First-principles data

The Ru impurity on the (111) surface of cubic Rh (space group #225) (surface: vicinal (332) (unreconstructed), step: B (close-packed, triangular microfacet), terrace width: 12.3 Å, line density: 1 Ru/8.0 Å of step, site: substitutional Ru_Rh (top layer, step foot)) was studied in LDA on rescaled PBEsol geometries, where its Ru magnetic moment equals 0.0 μ_B.